Simulation summary

La2CoIrO6(010) slab in P2_1/c, terminated by a half-occupied layer of O over a half-occupied layer of O and La / r2SCAN / work function 4.20 eV
LiIrB(001) slab in Fddd, terminated by 2 Li over Ir / r2SCAN / work function 3.36 eV
LaCoC2 in Cc, (110) surface, ending in La over Co / r2SCAN / work function 1.96 eV
CaAl4 in I4/mmm, (112) surface, ending in Al over CaAl2 / r2SCAN / work function 3.98 eV
HoAu2(101) slab in I4/mmm, terminated by Au over Ho / r2SCAN / work function 4.52 eV
Zr3ZnO(001) slab in Cmcm, terminated by ZrZn over Zr / r2SCAN / work function 3.81 eV
AuAl(001) slab in P2_1/m, terminated by a half-occupied layer of Al over Au / r2SCAN / work function 4.44 eV
HfNi2Si2(001) slab in I4/mmm, terminated by Hf over Si / r2SCAN / work function 2.96 eV
Mg2RhPt in Fm-3m, (111) surface, ending in Rh over Mg / r2SCAN / work function 4.41 eV
Ti3NiIr2GaAl2(131) slab in Amm2, terminated by NiAl over TiGaAl / r2SCAN / work function 4.50 eV
SrRh2As2(001) slab in I4/mmm, terminated by Sr over As / r2SCAN / work function 2.94 eV
Bi3TiO7(111) slab in C222_1, terminated by O over Ti / r2SCAN / work function 6.22 eV
Sc4C(10-10) slab in P-3m1, terminated by 2 Sc over C / r2SCAN / work function 3.19 eV
TiPt5Ga(001) slab in P4/mmm, terminated by 2 Pt over TiPt / r2SCAN / work function 5.02 eV
Ta3W(011) slab in Immm, terminated by Ta over Ta and W / r2SCAN / work function 3.86 eV
L21 ScPd2Ga(100) slab, terminated by a half-occupied layer of Pd over ScGa / r2SCAN / work function 4.20 eV
Zr2TiZn3(100) slab in P4/mmm, terminated by 3 Zn over Zr2Ti / r2SCAN / work function 4.25 eV
La3Pd4Zn4(001) slab in Immm, terminated by La over 2 Zn / r2SCAN / work function 2.76 eV
antiperovskite Fe3RhN(110) slab in Pm-3m, terminated by FeRhN over 2 Fe / r2SCAN / work function 4.26 eV
Sn3Se4 in R-3m, (01-111) surface, ending in Se over Sn / r2SCAN+rVV10 / work function 4.76 eV
HgIn4Te2Se in P2/m, (001) surface, ending in half a plane of In over HgTe / r2SCAN+rVV10 / work function 4.17 eV
Ca2ZnSi3(111) slab in Fmmm, terminated by 2 Si over 2 Ca / r2SCAN / work function 4.00 eV
Magnéli phase V9O17(1-11) slab, terminated by O over 2 O and 2 V / r2SCAN / work function 4.56 eV
IrO2(101) slab in P4_2/mnm, terminated by O over Ir / r2SCAN / work function 5.33 eV